Computed values

C10H18AuClCuN4O4 [C222_1, orthorhombic]; r2SCAN+rVV10; field gradient Vzz (Au) -95.2 ×10²¹ V/m²; field gradient's asymmetry (Au) 0.03
Ag2FeS4Si [Pc, monoclinic]; r²SCAN; rms displacement at 298 K (Ag, a) 0.151 Å; rms displacement at 298 K (Ag, b) 0.179 Å; rms displacement at 298 K (Ag, c) 0.164 Å; rms displacement at 298 K (Fe, a) 0.115 Å; rms displacement at 298 K (Fe, b) 0.114 Å; rms displacement at 298 K (Fe, c) 0.121 Å
Dy2O3 [Ia-3], Sb on Dy's site, site 8a at 0 0 0; DD-RSH-CAM (remark: 4f levels left out); transition level above valence band (+2/0) 4.52 eV; transition level below conduction band (+2/0) 2.37 eV; transition level above valence band (0/-2) 5.78 eV; transition level below conduction band (0/-2) 1.11 eV
CaPtRh [Imma, orthorhombic]; r²SCAN; field gradient Vzz (Pt) -22.7 ×10²¹ V/m²; field gradient's asymmetry (Pt) 0.11
CoGa4Ir2Y [R-3m, rhombohedral]; r²SCAN; field gradient Vzz (Ir) -1.50 ×10²¹ V/m²; field gradient's asymmetry (Ir) 0.52; quadrupole coupling size (Ir) 29.7 MHz; highest NQR line (Ir) 15.5 MHz
Zr6CoCu [I4/mmm]; r2SCAN + SOC; magnetic anisotropy constant -0.049 MJ/m³; magnetic anisotropy energy -0.049 meV per magnetic atom
As2Ge3Se6 [R-3m, rhombohedral], n-type carriers; HSE06 + SOC; Seebeck coefficient at 600 K (doping 1e+21 per cm³) -90 μV/K
O2Si [I-42d, tetragonal], at a temperature of 600 K; r²SCAN; frequency below which heat is carried (50%) 125 cm-1; frequency below which heat is carried (90%) 384 cm-1